DFT results

When the (10-10) Ti2TaC2N surface (P-3m1) (10.6 Å thick film) is calculated with N12, the electron work function is 3.73 eV.
We ran GGA-PBEsol on the (100) surface of Hf2PdCu2 (P4/mbm) (3.4 Å film) and found that its electron work function is 4.08 eV.
When a (11-20) thin film of SrCu3 (~10 Å thick) is calculated with GGA-PBEsol, the electron work function is 3.40 eV.
We ran GGA-PBEsol on the (100) TbTiSi surface (P4/nmm) (4.0 Å thick film) and found that its electron work function is 3.15 eV.
We ran GGA-PBEsol on the (110) TiMnCoGe surface (F-43m) (6.1 Å thick film) and found that its electron work function is 4.49 eV.
When the (001) Co5Pt6Ni surface (Immm) (5.6 Å thick film) is calculated with r²SCAN, the electron work function is 5.07 eV.
We ran rev-vdW-DF2 on the (10-11) MgPd6Ga8 surface (R-3) (11.8 Å thick film) and found that its electron work function is 4.56 eV.
We ran HSE on the (10-10) surface of Ni2AuIn (P6mm) (10.2 Å film) and found that its electron work function is 4.32 eV.
When the (10-10) Ti2Ge surface (P-62m) (17.9 Å thick film) is calculated with r2SCAN+SOC, the electron work function is 3.96 eV.
We ran r2SCAN+rVV10 on the (100) surface of MgHf2Ni2 (P4/mbm) (3.6 Å film) and found that its electron work function is 3.65 eV.
When the (110) VCrRuGa surface (F-43m) (8.4 Å thick film) is calculated with SCAN+rVV10 (remark: doubtful), the electron work function is 4.85 eV.
When the (001) Ti3Zn2N surface (P4_132) (8.4 Å thick film) is calculated with HISS, the electron work function is 3.72 eV.
We ran r²SCAN on the (100) LaNi2BiSb surface (P4/nmm) (9.1 Å thick film) and found that its electron work function is 3.97 eV.
We ran r2SCAN+D3(BJ) on the (110) YAg8 surface (I4/mmm) (12.4 Å thick film) and found that its electron work function is 4.06 eV.
We ran WC on the (111) surface of Rb2NbCl6 (Fm-3m) (11.5 Å film) (remark: doubtful) and found that its electron work function is 3.88 eV.
When the (110) IrRhIn2 surface (Fm-3m) (11.3 Å thick film) is calculated with r²SCAN, the electron work function is 4.78 eV.
When the (001) Ta5NbMo6 surface (Immm) (20.3 Å thick film) is calculated with r²SCAN, the electron work function is 4.66 eV.
When a (100) thin film of BaRuIrAs2 (~8 Å thick) is calculated with MGGAC, the electron work function is 3.93 eV.
We ran BLYP on the (100) La2Ir2Ni surface (Immm) (8.5 Å thick film) and found that its electron work function is 1.73 eV.
When the (100) HfTa2N surface (P4/nmm) (6.5 Å thick film) is calculated with HSE, the electron work function is 3.79 eV.
When the (110) Y2CuGa surface (P4/mmm) (7.3 Å thick film) is calculated with HSE, the electron work function is 3.39 eV.
We ran HSE on a (110) film of Ba4Mg5Y (about 12 Å thick (on the ordered crystal's own axes)) and found that its electron work function is 2.58 eV.
We ran r²SCAN on a neutral missing Ga atom (site 6 of 8) in a sheet of Ga4Te2SeS (supercell of 32 atoms) (remark: doubtful) and found that its electron work function is 5.30 eV.
We ran TM on the (100) BaAu3Si surface (I4mm) (9.3 Å thick film) and found that its electron work function is 3.56 eV.